Computed values

When an O atom (bonded to 1 In, 1 Ga and 1 Zn; to 2 In and 1 Ga without the defect; 3.33 Å from the defect) at interstitial H (charge -1; as a hydroxyl; nearest metals Ga at 2.4 Å, In at 2.6 Å, Ga at 2.7 Å, Zn at 2.8 Å and In at 3.3 Å) in amorphous InGaZnO4 is calculated with r2SCAN (remark: such values missed their lab check; a learned potential made the glass; it may ionize in a larger cell; metals trap two of the electrons, and in HSE06 such forms are almost never as stable as charge +1), the quadrupole coupling C_Q of ¹⁷O is 3.32 MHz and the field-gradient asymmetry η is 0.62.